Simulation summary

We ran hybrid DFT (HSE06) on a neutral Ti vacancy (next to 1 Al, 1 Nb, 8 Ru and 4 Ti) in Ti3Nb2Ru6Al (Pmm2) (24-atom cell) (remark: doubtful: the average over energy may be far from the value at the Fermi level itself, and can even change the other way) and found that its density of states N(E) averaged over approximately EF ± 0.4 eV is 0.234 states/eV per atom.